With r2SCAN, we obtain for the recoil ejection of Br from the surface of initially clean asymmetric-dimer Si(100)-p(2×2) with Br added to a coverage of 13.5 × 10¹⁴ atoms/cm² (T = 0 K, cell area A = 1.18 nm², outward recoil ⊥ surface, outermost Br bound to 1 surface Si) (remark: on a coarse k-mesh that may miss the band edges) a calculated band gap of the slab (before the kick) of 1.79 eV.

With r2SCAN, we obtain for the recoil ejection of Al(OH) from the surface of hydroxylated α-Al2O3(1-102), with 4.1 terminal OH and 4.1 bridging OH per nm² (1.22 nm² cell, 0 K, initial velocity along the outward normal given to the whole Al(OH) unit, which is anchored by 5 Al-O bonds and whose Al sits 2.26 Å below the top atom) (remark: on a coarse k-mesh that may miss the band edges) a calculated band gap of the slab (before the kick) of 5.27 eV.